formula & space group & case & theory & remark & result \\
\hline
Co5WSi4 & P4/mmm & - & PBEsol+SOC & - & net spin moment 0.28 μ_B/atom \\
cubic CsBi$_2$ & Fd$\bar{3}$m & at the lattice parameters of RbBi$_2$ & PBEsol & - & average nearest-neighbor distance 3.549 Å; mean Cs-site bond distance (CN = 16) 3.979 Å \\
hexagonal KCdCO$_3$Cl & P$\bar{6}$m2 & - & r2SCAN & - & CBM effective mass 0.37 m₀ \\
orthorhombic Cd$_2$Pb$_2$SeTe$_3$ & Fmm2 & at the lattice parameters of Cd$_2$Hg$_2$SeTe$_3$ & HSE06 & - & calculated direct band gap 0.695 eV \\
cubic Y$_2$Ir$_6$B & Fm$\bar{3}$m & - & HSE06 & - & calculated E$_g$ 0.00 eV \\
tetragonal CaVMnP$_2$ & I$\bar{4}$m2 & - & rVV10 & doubtful: it relaxed to a cell whose proportions differ from the given one's by over 8% & M$_{orb}$ for the most magnetic atomic species 0.029 Bohr magnetons; Poisson's ratio from the Hill-averaged bulk and shear moduli 0.334; polycrystalline longitudinal elastic wave velocity v$_l$ 4.999 km s⁻¹; S-wave velocity of the polycrystalline material 2.499 km s⁻¹; Debye characteristic temperature from elastic data 324.7 K \\
Ga2SiSe & I-42d & +4.5% shear strain between [100] and [001] & r2SCAN & - & median energy of optical transitions 3.928 eV; E$_{strained}$ − E$_{unstrained}$ 6.939 meV per atom; shear component of the stress tensor 2.143 GPa \\
cubic MnAl & Pm$\bar{3}$m & +2.4% (001) biaxial strain & SevenNet-l3i5 (machine-learned potential) & - & cell volume per atom 13.0 Å^3/atom \\